Simulation summary

compound	symmetry	system	method	remark	top optical phonon [cm-1]
ZnCdAl2I8	P1	-	r2SCAN+D3(BJ)	without LO-TO splitting	384
SrPt2Ga3	P6/mmm	-	HSE06	without LO-TO splitting	237
CsIrTe2	P-3m1	-	PBEsol	without LO-TO splitting	179
PbSiGe2	Pmm2	-	GAM	without LO-TO splitting	324
MgVO3	Cmcm	-1% uniaxial strain along [001]	r2SCAN	without LO-TO splitting	994
ScPt2Al3	P6/mmm	-	PET-OMAD-S (machine-learned potential)	without LO-TO splitting	518
LaAu4Sn	P6/mmm	-	PET-OMat-S (machine-learned potential)	without LO-TO splitting	129
FeNi2HgN	P4/mmm	on the lattice of FeNi2ZnN	r2SCAN	without LO-TO splitting	696